Computed values

When LiBC (P-6m2) is calculated with PBEsol+D3(BJ), the DOS within ~0.2 eV of EF is 0.046 states/eV per atom.

We ran r²SCAN0 on ZnCdSn2P2As2 (C2) (+1% uniaxial strain along [001]) and found that its theoretical minimum direct band gap is 1.652 eV.